Simulation summary

[harmonic transition-state theory on optB88-vdW//rev-vdW-DF2] the reaction Ru(acac)2(CO)2* → Ru(acac)2(CO)* + CO* on Ru(0001) precovered with 1.3 acac per nm², 1.59 nm² cell, acac: acetylacetonate (remark: the same calculation in rev-vdW-DF2 missed its lab check on clean surfaces' barriers; may be too fast, as any rise to the separated fragments isn't counted): log10 of the forward rate constant in s⁻¹ (200 °C) = 8.5, log10 of the forward rate constant in s⁻¹ (300 °C) = 9.3, log10 of the forward rate constant in s⁻¹ (400 °C) = 9.9
[r2SCAN] tetragonal rutile SnO2, (N_O + N_O) complex, lowest formation energy configuration for each q (remark: the supercell may bias an open shell's anisotropy; not checked against measurements): lowest principal value of the elastic dipole (positive if it expands the crystal) (charge -1, Fermi level at the valence band top) = 5.3 eV, middle principal value of the elastic dipole (positive if it expands the crystal) (charge -1, Fermi level at the valence band top) = 8.6 eV, highest principal value of the elastic dipole (positive if it expands the crystal) (charge -1, Fermi level at the valence band top) = 8.7 eV
[HSE06 (relaxed in HSE06)] an O vacancy in amorphous In-Ga-Zn oxide (In:Ga:Zn = 2:1:3), 162-atom sample no. 4, Fermi level at the conduction band minimum, against ½O2 (remark: a learned potential made the glass; not checked against measurements): formation energy at the most stable site (charge 0) = 2.47 eV
[r2SCAN] a-InGaZnO4, O atom (bonded to 3 In and 1 Ga; 3.25 Å from the defect) at an O vacancy holding one H (charge -1; as H on metal; the missing O was bonded to 1 In, 2 Ga and 1 Zn; nearest metals Zn at 1.8 Å, Ga at 2.2 Å, Ga at 2.4 Å, In at 2.5 Å and Ga at 2.9 Å) (remark: such values missed their lab check; a learned potential made the glass; it may ionize in a larger cell; metals trap two of the electrons, and in HSE06 such forms are almost never as stable as charge +1; includes a lasting rearrangement of the glass): quadrupole coupling C_Q of ¹⁷O = 3.61 MHz, field-gradient asymmetry η = 0.76
[HSE06 on r2SCAN geometries] GaN (P63mc), In on Ga's site at the threading edge (a-type) dislocation, Burgers vector 1/3⟨11-20⟩, line along [0001], glide plane (1-100), core structure: 5/7 ring, one defect per 10.4 Å of line (remark: the same calculation in r2SCAN missed its lab check in Si): binding energy to the dislocation (positive if they attract, charge 0) = 0.95 eV
[transition-state theory on HSE06-D3(BJ)//r2SCAN+rVV10] Cu2O(100) with bridging OH at an areal density of 5.6/nm², standing in for copper's native oxide, butanethiol adsorbed, simulation cell cross-section 1.43 nm² (remark: not checked against measurements): Arrhenius activation energy of molecular desorption (250 °C) = 0.76 eV, log10 of the rate constant of molecular desorption in s⁻¹ (150 °C) = 8.2, log10 of the rate constant of molecular desorption in s⁻¹ (250 °C) = 10.0, log10 of the rate constant of molecular desorption in s⁻¹ (350 °C) = 11.2, log10 of the rate constant of molecular desorption in s⁻¹ (450 °C) = 12.0
[HSE06 on r2SCAN geometries] amorphous gallium-zinc oxide (2:1 Ga:Zn), O atom (neighbours Ga at 1.81 Å (which has 4 O), Ga at 1.87 Å (5 O), Zn at 2.13 Å (4 O); 2.39 Å from the defect) at interstitial H (charge 0; as H on metal; nearest metals Zn at 1.8 Å, Zn at 1.9 Å, Zn at 2.8 Å, Zn at 3.1 Å and Ga at 3.3 Å) (remark: a learned potential made the glass; this form is never the stable one in HSE06): net s spin on the atom (in its PAW sphere) = 0.005 electrons, net p spin on the atom (in its PAW sphere) = 0.047 electrons
[B3LYP-D4/C-PCM with no outer waters] aqueous [InCl3(OH)(H2O)2]⁻, distorted octahedral, singlet: O-H bond length of the most positive H = 0.972 Å, zero-point energy = 164.8 kJ/mol, coordination number of In = 6
[LAK] La_Zr in the TiN(001)–m-ZrO2(010)–TiN(001) capacitor stack, mixed N/O site (1 N, 6 O), 2.7 Å from the electrode's outermost plane at interface 1, 9.2×10¹³ cm⁻² (remark: one site in one model; only its sign was checked against measurements): shift of the electron barrier (positive if the effective work function rises) = 0.02 eV
[r2SCAN+rVV10] amorphous Si3N4, surface groups: 4.3 NH2/nm² + 4.3 NH/nm², (cyclopentadienyl)tris(dimethylamido)hafnium adsorbed on a full inhibitor layer of trichloro(propyl)silane (bound by Si(nPr)Cl3 + H* → SiC3H7Cl2* + HCl; 2.6 per nm²), simulation cell cross-section 1.16 nm² (remark: not checked against measurements; one patch of a glass that a learned potential made; the slab has a lower form): molecular adsorption energy (negative if bound) = -0.79 eV
[RPBE on rescaled r2SCAN geometries] cubic Rh (#225), Cl trapped at a vacancy, Cl adjacent to 12 Rh (remark: not checked against measurements; the small cell strains the interstitial, raising its energy): binding energy of interstitial Cl to the vacancy (positive if they attract, without zero-point energy) = 3.98 eV, binding energy of interstitial Cl to the vacancy (positive if they attract, with zero-point energy from r2SCAN) = 4.03 eV
[transition-state theory on r2SCAN+rVV10] TiO2 (amorphous), reaction Ti-O + H2 → Ti-H + H-O of one molecule with one Ti-O bond, one representative bond of length 2.22 Å between the attacked Ti (bound to 6 O) and the departing O (bound to 4 Ti, at 101°, 109° and 141° to the bond) (remark: not checked against measurements; a learned potential made the glass; other bonds change too; may be several orders of magnitude too high; the search is unsure in glasses with a metal; reducing the cations instead may be far more favourable; includes a lasting rearrangement of the glass; no tunnelling or back reaction): log10 of the rate per bond in s⁻¹ (in equilibrium with the gas at 1 bar, 25 °C) = -28.9
[r2SCAN] quartz (SiO2) (#154), (P_Si + Hf_Si) complex, charge +1, atom: P with 4 O at 1.51 to 1.54 Å, part of the defect: Bader charge of P (ground state) = 3.81 e
[harmonic transition-state theory on optB88-vdW//rev-vdW-DF2] the reaction Ti(N(CH3)2)4* → Ti(CH3NCH2)(N(CH3)2)3* + H* on Si-terminated C49-TiSi2(021) (axes a < c < b) (remark: the same calculation in rev-vdW-DF2 missed its lab check on barriers): log10 of the forward rate constant in s⁻¹ (200 °C) = 3.5, log10 of the forward rate constant in s⁻¹ (300 °C) = 5.2, log10 of the forward rate constant in s⁻¹ (400 °C) = 6.4, log10 of the backward rate constant in s⁻¹ (300 °C, per site at unit coverages) = -1.1, log10 of the reaction probability per collision from the gas (300 °C) = -3.6
[RPBE//rev-vdW-DF2] SiClF2(a) → SiF2(a) + Cl(a) on the (110) face of CsCl-prototype RuSi terminated by both Ru and Si (remark: not checked against measurements): reaction energy (each species adsorbed separately) = 0.54 eV
[HSE06] interstitial H near the interface of SiO2 on Si0.75Ge0.25(110) strained to Si, site in a-SiO2 at 5.2 Å from interface no. 2, bound to 1 O in the +1 state and to 1 Si in the -1 state (remark: one site in one model; one charge is only metastable; its depth differs with its charge; this method missed its lab check): transition level above valence band of amorphous SiO2 (+1/-1) = 4.88 eV, transition level below conduction band of amorphous SiO2 (+1/-1) = 2.59 eV
[ωB97M-V//PBE0-D3(BJ)] gas-phase reaction MoOCl3 + SiH4 → Mo(O)HCl2 + SiH3Cl (remark: not checked against measurements): activation enthalpy at 298 K (one step, from separated reactants) = 50.2 kJ/mol, Gibbs energy of activation at 298 K and 1 bar (one step, from separated reactants) = 96 kJ/mol, Gibbs energy of activation at 500 K and 1 bar (one step, from separated reactants) = 127 kJ/mol, Gibbs energy of activation at 700 K and 1 bar (one step, from separated reactants) = 158 kJ/mol
[r2SCAN+rVV10//rev-vdW-DF2] Al(CH3)2Br adsorbed on Al/Sc-terminated Al3Sc(111) (remark: the same calculation in rev-vdW-DF2 missed its lab check on binding energies; some starts fell apart, so it may be short-lived): harmonic free energy of adsorption at 10 Pa (200 °C) = -0.19 eV, harmonic free energy of adsorption at 10 Pa (300 °C) = 0.08 eV, harmonic free energy of adsorption at 10 Pa (400 °C) = 0.35 eV
[PBEsol on r2SCAN+rVV10 geometries] rock-salt MgO supercell with 1 of its 16 Mg atoms replaced by Be, (111) film at +2% biaxial strain, space group Cm, pseudocubic axes a ≤ b ≤ c (remark: not checked against measurements): mean Born effective charge of Mg along a = 1.97 e, mean Born effective charge of Mg along b = 1.98 e, mean Born effective charge of Mg along c = 1.98 e, mean Born effective charge of Be along a = 1.97 e, mean Born effective charge of Be along b = 1.98 e, mean Born effective charge of Be along c = 1.98 e
[binary-encounter-Bethe (BEB) theory on Hartree-Fock orbitals with an ωB97M-V threshold] gaseous SH(OMe), name: hydrido(methoxo)sulfur (remark: not checked against measurements): total electron-impact ionization cross section at 10 eV = 0.0687 Å², total electron-impact ionization cross section at 12 eV = 0.413 Å², total electron-impact ionization cross section at 15 eV = 1.15 Å², total electron-impact ionization cross section at 20 eV = 2.72 Å², total electron-impact ionization cross section at 30 eV = 5.23 Å², total electron-impact ionization cross section at 50 eV = 7.42 Å²
[LC-ωPBE-D3(BJ)/SMD//B3LYP-D4] the aqueous oxidation of the Si-Ge bond of SiH2F-GeH3 (a cluster model of SiGe) by peracetic acid, 3 further explicit waters, etchant at 1 mol/L, multistep oxidation (remark: this method missed its lab check; the change with temperature is unreliable; ωB97M-V's barriers for Ge and SiGe are far above those from measured etch rates): log10 of the Eyring rate per bond in s⁻¹ (80 °C, 1 mol/L of etchant) = -2.0
[r2SCAN+rVV10] bare W(110) surface, reaction BuNH2 → C4H10N* + H* (by N-H scission; BuNH2 = butylamine), simulation cell cross-section 1.13 nm²: N-H distance at the transition state (a bond that the reaction breaks) = 1.44 Å, lower bound on the transition state's imaginary frequency = 1349 cm-1
[TASK on r2SCAN geometries] 3C-SiC:P (F-43m, [P] = 1.8×10²¹ cm⁻³, 3.7% of Si sites), regularly spaced neutral dopants, constrained to the pristine r2SCAN cell, no SO coupling (remark: not checked against measurements): number of free electrons per dopant = 1
[rev-vdW-DF2] pristine Cu(111), ordered monolayer of the phosphonic acid C11H26NO3P (R-PO(OH)2 → RPO3H* + ½ H2, R = 11-aminoundecyl), Γ = 5.21 molecules nm⁻², 2/cell (remark: this kind of calculation missed its lab check; such tilts were far too large): mean tilt of the tails from the surface normal = 30 degrees
[r2SCAN-D4//ωB97X-D3(BJ)] I atom loss from gaseous InClI to form InCl (remark: not checked against measurements): bond dissociation energy at 0 K = 1.04 eV
[HSE06] monoclinic HfO2 (#14), B_i defect, overall spin moment 1 μB when the defect charge is +2, 0 μB when it is +1, metastable arrangement when it is +1 (remark: one charge is never the lowest (negative U)): transition level above valence band (+2/+1) = 3.63 eV, transition level below conduction band (+2/+1) = 2.09 eV
[LC-ωPBE-D3(BJ)/SMD//B3LYP-D4] aqueous oxidation of the Si-Si bond of Si(AsH2)(SiH3)(OH)-SiH3 (a cluster model of silicon with arsenic) by H2O2, 3 additional explicit water molecules, 1 M etchant, stepwise oxidation (remark: this method missed its lab check; in ωB97M-V/SMD it lies below a neighboring minimum, so is no barrier from that side): Gibbs energy of the first transition state relative to the separated reactants (Si-O forms and H transfer, 25 °C) = 71.2 kJ/mol
[a mean-field microkinetic model on optB88-vdW//rev-vdW-DF2 (worse than guessing on published processes)] thermal atomic layer deposition of molybdenum on the Mo(110) surface using CpMo(CO)2NO followed by O2 and then H2, doses: 10 Pa for 2 s then 100 Pa for 10 s then 100 Pa for 10 s, with 5 s purges (remark: this model missed its lab check; the model has no sink for the precursor's carbon, so any that stays limits growth; saturation is unsure, as dense layers rebuild the surface; near this end, the cycles swing, perhaps falsely, and their mean is taken): lowest temperature of the ALD window (scanned from 50 to 400 °C) = 325 °C
[PBEsol] (Lu, F) co-doped rutile TiO2 with 1 Lu replacing Ti and 1 F replacing O in 8 formula units, minimum-energy arrangement among those tried, cell and ions relaxed to zero stress, Imm2, a ≤ b along the undistorted rutile axes (remark: the same calculation in r2SCAN+rVV10 missed its lab check; undoped rutile TiO2 comes out much too soft): soft-mode frequency along a = 96 cm-1, soft-mode frequency along b = 96 cm-1, soft-mode frequency along c = 119 cm-1, soft-mode share of the ionic permittivity along a = 0.12, soft-mode share of the ionic permittivity along b = 0.12, soft-mode share of the ionic permittivity along c = 0.15
[r2SCAN+rVV10] P21/c monoclinic Hf0.5Zr0.5O2 with 6.25% Al and 6.25% Gd cation-site substitution and 3.12% compensating O-site vacancies, fully relaxed Hf14Zr14Al2Gd2O62 supercell, one special quasi-random structure (remark: a more distorted form of the stress-free monoclinic phase is lower): effective coordination number of Gd = 6.8, mean bond length of Gd = 2.287 Å, effective coordination number of O = 3.3, mean bond length of O = 2.115 Å
[HSE06] O interstitial in an amorphous Ga-Zn mixed oxide (Ga:Zn = 5:1 by moles of metal), at a site where it rests at charge 0 as a peroxide ion, with O bonded to Ga at 1.84 Å, and O bonded to Ga at 1.87 Å, Ga at 1.93 Å, Fermi level at the conduction band minimum, against ½O2 (remark: a learned potential made the glass; not checked against measurements, and a related check on crystals missed; a single hole may be bound too weakly; one site in one model; a lower form of another sort isn't counted): formation energy (charge -1) = 0.09 eV
[r2SCAN ΔSCF on r2SCAN+rVV10 geometries] bare α-Al2O3(0001), surface Al atom (bonded to 3 O, and to F of the adsorbate; 0.7 Å above the adsorbate-free surface's top heavy atom) beside reacted NF3 (split into NO (with O from the slab, with no bond to the surface) and 3 × F (on Al)), coverage 0.73 per nm² (remark: its lab check passed, but had no case like this; its calibration, in a metal, may not carry over; other products may be lower): core-level Al 2p3/2 binding energy (from the vacuum level of the adsorbate-free surface, calibrated to one measured line) = 78.94 eV